Simulation summary

cubic tin sulfide SnS₂ in Fd3̄m, sheared by +2.4% between the [001] and [110] axes by r²SCAN => directional harmonic mean hole mass ⟨1/mh*⟩⁻¹ 0.855 m₀, strain energy 1.646 meV/atom, shearing stress 0.930 GPa
cubic Li₉NSe₃ in Pm3̄m by WC => directional harmonic mean hole mass ⟨1/mh*⟩⁻¹ 0.687 m₀
6H-SiC, sheared by +1.8% between the [112̄0] and [11̄00] axes by GLLB-SC => directional harmonic mean hole mass ⟨1/mh*⟩⁻¹ 0.717 m₀; vs expt.: unstrained SiC (6H, P63mc): hole mass 1 m_e
monoclinic calcium magnesium selenide CaMg₅Se₆ in C2/m, ε_biax = -0.8% in the (100) plane by GGA-PBEsol => directional harmonic mean hole mass ⟨1/mh*⟩⁻¹ 0.367 m₀, strain energy 1.122 meV/atom, mean biaxial stress (tension positive) -1.041 GPa
La₂Zr₂O₇ pyrochlore by GGA-PBEsol (remark: doubtful) => directional harmonic mean hole mass ⟨1/mh*⟩⁻¹ 0.801 m₀
Cs2GeCl5Br in I4mm, +3% uniaxial strain along [001] by r²SCAN => directional harmonic mean hole mass ⟨1/mh*⟩⁻¹ 1.612 m₀, strain energy 0.844 meV/atom, applied uniaxial stress (σ > 0 for tension) 0.360 GPa
triclinic magnesium lead zinc sulfide Mg₃PbZn₂S₆ in P1 by GGA-PBEsol => directional harmonic mean hole mass ⟨1/mh*⟩⁻¹ 0.868 m₀
trigonal SiSb₄Se₇ in P3̄m1 by DFT-LDA (remark: doubtful: the gap is so narrow that the bands may be inverted) => directional harmonic mean hole mass ⟨1/mh*⟩⁻¹ 0.103 m₀
hexagonal cesium rubidium palladium germanide CsRbPdGe₂ in P6̄m2 by DFT-LDA (remark: doubtful: the gap is so narrow that the bands may be inverted) => directional harmonic mean hole mass ⟨1/mh*⟩⁻¹ 0.559 m₀
AlB3N4 in Cm by r2SCAN+rVV10 => directional harmonic mean hole mass ⟨1/mh*⟩⁻¹ 1.520 m₀, G_VRH 87.77 GPa, Hill-averaged Young's modulus 231.0 GPa, Poisson's ratio (Hill) 0.316, longitudinal sound speed in the polycrystalline material 10.73 km s⁻¹
monoclinic C₄H₃N₃ in Pc, uniaxial strain ε = +4.5% along [001] by r2SCAN+D3(BJ) (remark: doubtful) => directional harmonic mean hole mass ⟨1/mh*⟩⁻¹ 4.982 m₀
rhombohedral YVNi₂Sn₂ intermetallic in R3m by LAK => directional harmonic mean hole mass ⟨1/mh*⟩⁻¹ 1.075 m₀
orthorhombic sodium selenide NaSe in Cmce by DFT-LDA (remark: doubtful: it relaxed to a cell whose proportions differ from the given one's by over 8%) => directional harmonic mean hole mass ⟨1/mh*⟩⁻¹ 0.276 m₀, G_VRH 13.72 GPa, Hill-averaged Young's modulus 35.86 GPa, Poisson's ratio (Hill) 0.306, longitudinal sound speed in the polycrystalline material 3.526 km s⁻¹
C5H12N2S in P21/c, at 0.5 GPa by DFT-LDA => directional harmonic mean hole mass ⟨1/mh*⟩⁻¹ 3.095 m₀
tetragonal sodium niobium tungsten oxide NaNbWO₆ in P4̄2₁m, ε_biax = -0.5% in the (001) plane by GGA-PBEsol => directional harmonic mean hole mass ⟨1/mh*⟩⁻¹ 3.303 m₀, strain energy 0.585 meV/atom, mean biaxial stress (tension positive) -1.359 GPa
monoclinic C₄H₉N in P2₁/c, sheared by +4.5% between the [100] and [010] axes by r2SCAN+D3(BJ) (remark: doubtful: the cell may not be fully relaxed) => directional harmonic mean hole mass ⟨1/mh*⟩⁻¹ 3.067 m₀